Simulation summary

Task: estimate the LDA result for the Cd2HgSeTe2 (0 1 0) surface (space group #8) (t_film = 4.5 Å) (remark: doubtful: it includes the strain energy of another functional's geometry).
Answer: surface energy σ 0.3 J/m2

Task: estimate the r²SCAN result for the LaMgSn (1 0 0) surface (space group #139) (t_film = 6.8 Å).
Answer: surface energy σ 1.1 J/m2

Task: estimate the r²SCAN result for the (10-10) surface of HfRhAs (space group P-62m) (22.9 Å film).
Answer: surface energy σ 1.9 J/m2

Task: estimate the HSE result for the Mo3TaTi2 (1 1 0) surface (space group #99) (t_film = 6.7 Å) (remark: doubtful: it includes the strain energy of another functional's geometry).
Answer: surface energy σ 2.5 J/m2

Measurements on Cr (Im-3m) find a mean surface energy of 2.3 J/m² (solid at melting point).
Task: estimate the HSE result for the bcc Cr (3 1 1) surface (t_film = 5.5 Å) (remark: doubtful: it includes the strain energy of another functional's geometry).
Answer: surface energy σ 4.1 J/m2

Task: estimate the GGA-PBEsol result for the CuNbPtRh (1 0 0) surface (space group #119) (t_film = 5.9 Å).
Answer: surface energy σ 2.8 J/m2

Task: estimate the SG4 result for the Ni2SiSr (1 0 0) surface (space group #59) (t_film = 7.9 Å) (remark: doubtful: it includes the strain energy of another functional's geometry).
Answer: surface energy σ 1.5 J/m2

Q: What does PET-MAD-S 1.6 (machine-learned potential) give for the Cs2MoO2S2 (0 0 1) surface (space group #15) (t_film = 4.4 Å)?
A: The surface energy σ is 0.2 J/m2.

Q: What does GGA-PBEsol give for the IrSc5Zn4 (1 0 1) surface (space group #123) (t_film = 12.8 Å)?
A: The surface energy σ is 1.7 J/m2.

Task: estimate the EAM (force field) result for the Al3Zr2 (1 0 0) surface (space group #43) (t_film = 11.9 Å).
Answer: surface energy σ 1.1 J/m2

Q: What does WC give for the chalcopyrite Ga0.5Al0.5As (1 1 0) surface (t_film = 6.0 Å) (remark: doubtful: it includes the strain energy of another functional's geometry)?
A: The surface energy σ is 0.8 J/m2.

Q: What does PBEsol+D3(BJ) give for the (100) surface of In2S3 (space group Imm2) (11.8 Å film) (remark: doubtful: it includes the strain energy of another functional's geometry)?
A: The surface energy σ is 0.6 J/m2.